Q: What does a mean-field microkinetic model on optB88-vdW//rev-vdW-DF2 (worse than guessing on published processes) give for thermal ALD of Co on Co(0001) from Co(Me-amd)2, then Al(CH3)3 (doses: 10 Pa for 2 s then 100 Pa for 10 s, with 5 s purges, Me-amd: N,N'-dimethylacetamidinate) (remark: this model missed its lab check; the model has no sink for the precursor's carbon, so any that stays limits growth; saturation is unsure, as dense layers rebuild the surface; no growth of Co, with solid C favoured; that may be false, as this functional puts deposition too far uphill)?
A: The net GPC (Co, 100 °C) is 0.00 atoms/nm², the net GPC (Co, 200 °C) is 0.00 atoms/nm², the net GPC (Co, 300 °C) is 0.00 atoms/nm² and the net GPC (Co, 400 °C) is 0.00 atoms/nm².